Formula; Space group; Case; Functional; Remark; Result
TaNbW2SeS7; Pm; -; PET-OMat-S (machine-learned potential); doubtful: it includes the strain energy of another functional's geometry; formation energy -0.88 eV atom⁻¹
monoclinic ordered W0.5Mo0.5STe; Cm, no. 8; nanosheet, 1 layer; DFT (LDA); doubtful; harmonic mean of the directional hole effective masses 0.544 m0
rhombohedral MnZnO3; R32, no. 155; praseodymium dopant on a manganese site, 1 in 8; DFT-PBEsol; -; "net spin magnetization integrated over the cell 2 Bohr magnetons; maximum site-projected spin moment 2.256 Bohr magnetons"
orthorhombic BaSnHfZrO6; Fmm2, no. 42; -; revPBE; doubtful; harmonic mean of the directional hole effective masses 2.264 m0
cubic Sr2MgReO6; Fm-3m, no. 225; -; PW91; doubtful; "DOS within ~0.4 eV of E_F 0.346 states/eV per atom; spin polarisation near the Fermi level 40.24 %"
cubic PtCdGa; F-43m, no. 216; -; DFT-PBEsol; -; calculated band gap 0.00 eV
(100) tetragonal Ga3As2P surface; I-4m2, no. 119; 10.0 Å film; PBE0@PBE; -; calculated band gap 2.15 eV
(11-20) rhombohedral ordered K0.5Na0.5F surface; R-3m, no. 166; 8.7 Å film; DFT-PBEsol; -; ionization potential 5.81 eV
rhombohedral RhPt; R-3m, no. 166; nickel dopant on a platinum site, 12.5% Ni; DFT-PBEsol; -; "a 2.713 angstrom; c-axis length 13.20 angstrom; average nearest-neighbor distance at the 12-coordinate dopant site 2.687 angstrom; ΔV_atom/V_atom -1.794 %"
NiAl3; C2/m; (010) surface, 6.9 Å film; DFT (LDA); -; γ_surf 1.38 J/m^2
Ge2Sc2S5; P-3m1; sheet, 1 layer; rev-vdW-DF2; -; energy of cleavage 0.29 J/m^2
(11-20) trigonal SrMn2As2 surface; P-3m1, no. 164; 7.9 Å film; DFT-r2SCAN; not the ground state; "DOS within ~0.2 eV of E_F 0.494 states/eV per atom; spin polarisation near the Fermi level 6.72 %; maximum site-projected spin moment 3.548 Bohr magnetons"